DFT results

* tetragonal Cu2LaMg6 (#123): DFT (PBEsol) (remark: doubtful: the k-mesh, or the interpolation on it, may be too coarse) mean density of states in a window of roughly ±0.4 eV centred on EF 0.570 states/eV per atom
* orthorhombic CuSr2O3 (#71): hybrid DFT (HSE06) mean density of states in a window of roughly ±0.4 eV centred on EF 0.094 states/eV per atom
* ZrVAg (P4/nmm), W substituting for V, 1 in 8: DFT-LDA mean density of states in a window of roughly ±0.4 eV centred on EF 0.884 states/eV per atom
* hexagonal Zn2Cu7 (#189), neutral missing Cu atom (12-fold site), 27 atoms per supercell: DFT (r2SCAN) mean density of states in a window of roughly ±0.4 eV centred on EF 0.279 states/eV per atom
* tetragonal PdY2Ge2 (#127), neutral Pd-on-Y antisite, 30 atoms per supercell: DFT (PBEsol) mean density of states in a window of roughly ±0.4 eV centred on EF 0.551 states/eV per atom
* orthorhombic Nb8Ta (#71): DFT (PBEsol) mean density of states in a window of roughly ±0.4 eV centred on EF 1.398 states/eV per atom
* tetragonal SnZn4Au3Sr2 (#115): r²SCAN+D3(BJ)+SOC mean density of states in a window of roughly ±0.4 eV centred on EF 0.408 states/eV per atom
* Zr2Pt3NiSi4 (P-4m2), Pd substituting for Ni, 1 in 4: DFT (r2SCAN) mean density of states in a window of roughly ±0.4 eV centred on EF 0.348 states/eV per atom
* monoclinic ZrHf3C2N2 (#12), neutral missing Hf atom (next to 3 C and 3 N), 32 atoms per supercell: hybrid DFT (HSE06) mean density of states in a window of roughly ±0.4 eV centred on EF 0.145 states/eV per atom
* tetragonal Ti4TaC5 (#87), neutral missing C atom (next to 2 Ta and 4 Ti), 30 atoms per supercell: r²SCAN+rVV10 mean density of states in a window of roughly ±0.4 eV centred on EF 0.209 states/eV per atom
* cubic TiC, Se incorporated on the C sublattice, 1 out of 27: DFT (PBEsol) mean density of states in a window of roughly ±0.4 eV centred on EF 0.194 states/eV per atom
* tetragonal AlCu2CaS4 (#121), neutral S-on-Al antisite, 32 atoms per supercell: hybrid DFT (HSE06) mean density of states in a window of roughly ±0.4 eV centred on EF 0.220 states/eV per atom